Simulation summary

At the r2SCAN level, the (001) face of LaCo₂B₂ (space group I4/mmm, No. 139) (no spin) shows a surface energy γ of 1.6 J m-2.